First-principles data

Formula; Space group; System; Theory; Remark; Result
alpha-Al2O3; R-3c; Os replacing Al (Os_Al), charge -2, spin 1/2, about C1 symmetry, nucleus: Al with 6 O at 1.74 to 2.05 Å, 3.53 Å from the atom with the most spin; HSE06; this charge is never the stable one; "²⁷Al CQ -10.4 MHz; ηQ 0.33; atomic spin population (Voronoi partitioning) 0.001 electrons; integrated s spin density inside the atomic PAW sphere 0.001 electrons; Np↑ − Np↓ in the atom's PAW sphere 0.001 electrons"
AlN; -; Ti replacing Al paired with Mg replacing Al (Ti_Al–Mg_Al), charge +1, spin 1/2, about Cs symmetry, nucleus: Al with 4 N at 1.87 to 1.91 Å, 1.91 Å from the atom with the most spin, mean of 2 alike; DD-PBE0 on HSE06 geometries; -; "²⁷Al CQ 5.80 MHz; atomic spin population (Voronoi partitioning) -0.004 electrons"